r2SCAN + one-dimensional multiphonon theory with HSE06 coupling run on c-Si, pair made of B at a substitutional site and a Mn interstitial defect, total spin moment of 5 μB in the +1 charge state and 4 μB in the 0 charge state (remark: other routes probably dominate; such values missed their lab check badly, and real capture can be far faster) finished: direct NMP hole capture cross section, 300 K, charge state 0 = 7.6e-18 cm²
harmonic transition-state theory on r2SCAN+rVV10//rev-vdW-DF2 run on decomposition of SiClI3* into SiI3* and Cl* over the Mo/Si-terminated (110) facet of MoSi2 in its tetragonal phase (remark: the same calculation in rev-vdW-DF2 missed its lab check on barriers) finished: log₁₀ of the forward rate constant k_f (s⁻¹) at 200 °C = 6.5, log₁₀ of the forward rate constant k_f (s⁻¹) at 300 °C = 7.6, log₁₀ of the forward rate constant k_f (s⁻¹) at 400 °C = 8.3, common logarithm of the rate constant of the back reaction in s⁻¹ per site, at 300 °C and unit coverages = 2.4, reactive sticking coefficient at 300 °C (log10) = 0.0
RPBE ΔSCF on r2SCAN+rVV10 geometries run on bare, unpassivated NiSi(010) (space group No. 62, Pnma setting, b shortest), surface Si atom (bonded to 4 Ni and Si, and to Ti of the adsorbate; 0.1 Å below the adsorbate-free surface's top heavy atom) beside reacted TiBr4 (split into Br3Ti (on Ni and Si) and Br (on Si)), adsorbate coverage of 0.89 per nm² (remark: its lab check passed, but had no case like this; the thin slab distorts; the surface is metastable, as it has a lower form; other products may be lower) finished: Si 2p3/2 BE (vs. E_F, one-point calibration to experiment) = 99.14 eV, Si 2p3/2 binding energy shift relative to the substrate peak = -0.54 eV
HISS run on interstitial H near the interface of pseudomorphic Si on Si0.75Ge0.25(001), 2.7 Å into the Si0.75Ge0.25 from interface 1, 2 Si neighbours at charge +1, 1 Si at charge -1 (remark: one site in one model; the same calculation in HSE06 missed its lab check) finished: disproportionation energy U_eff for 2 D^q → D^(q+1) + D^(q−1), q = 0 = -0.26 eV
rev-vdW-DF2 run on Bi_4 on single-layer MoTe2, adsorbed without reacting with the surface (remark: the same calculation in r2SCAN+rVV10 missed its lab check) finished: relative energy of the upright or heaped isomer with respect to the flat-lying isomer = -1.50 eV
HSE06 on r2SCAN geometries run on amorphous In-Ga-Zn-O (In:Ga:Zn = 3:1:1), O atom (bonded to 3 In; to 4 In without the defect; 1.58 Å from the defect) at interstitial H (charge -1; as a hydroxyl; nearest metals In at 2.3 Å, Zn at 2.3 Å, Zn at 2.6 Å, In at 2.7 Å and In at 2.8 Å) (remark: such values missed their lab check; a learned potential made the glass; it may ionize in a larger cell; metals trap two of the electrons, and in HSE06 such forms are almost never as stable as charge +1) finished: ¹⁷O C_Q = 2.94 MHz
PBEsol ΔSCF on r2SCAN+rVV10 geometries run on bare β-Si3N4(0001), C atom (bonded to 3 H and C; C-C 1.52 Å) of intact adsorbed GaEt3, coverage 0.67 per nm² (remark: not checked against measurements; the surface is metastable, as it has a lower form; partly dissociated, with a bond stretched by over 18%; at best metastable, as a reacted form is lower) finished: ΔE_B(C 1s) relative to C bound to 3 H and C in the free Ga(C2H5)3 molecule = 0.45 eV
r2SCAN meta-GGA run on amorphous In-Ga-Zn oxide (In:Ga:Zn = 1:1:2), O atom (bonded to 2 In and 1 Ga; 3.67 Å from the defect) at interstitial H (charge -1; as a hydroxyl; nearest metals Zn at 2.4 Å, In at 2.6 Å, In at 2.7 Å, Ga at 2.9 Å and Zn at 2.9 Å) (remark: such values missed their lab check; a learned potential made the glass; it may ionize in a larger cell; metals trap two of the electrons, and in HSE06 such forms are almost never as stable as charge +1; includes a lasting rearrangement of the glass) finished: ¹⁷O C_Q = 3.65 MHz, quadrupole asymmetry parameter η = 0.77
r2SCAN+rVV10 run on O2 adsorbed on GaN(0001), with three Cl for every four top Ga atoms, coverage 0.95 per nm², intact (remark: not checked against measurements; the slab has an unscreened polarization field) finished: adsorption energy (negative if bound) = -0.11 eV
r2SCAN+rVV10 run on capacitor at V = 0 (film: wurtzite ZnO (0001), both electrodes: HfN (111) with Hf termination), 8 cation planes across the film, misfit taken up by straining the rock-salt HfN, single-domain configuration (remark: not checked against measurements) finished: bulk-averaged out-of-plane polar cation–anion offset Δz_bulk = 0.63 Å
PBEsol on r2SCAN geometries run on Ta atom occupying an Ir site in amorphous Ir45Ta55, average over sites (remark: not checked against measurements; a learned potential made the glass; only 2 sites gave a value) finished: substitution energy relative to bulk Ta and bulk Ir = 0.87 eV
BEEF-vdW on rescaled rev-vdW-DF2 geometries run on N penetration into Mo(100), 1.3 N/nm², most stable site at depth ≤ 2.15 Å → most stable site at 2.15–4.3 Å depth (remark: the same calculation in rev-vdW-DF2 missed its lab check; run without spin, though it may be magnetic) finished: overall activation barrier E_a (not ZPE-corrected) = 1.42 eV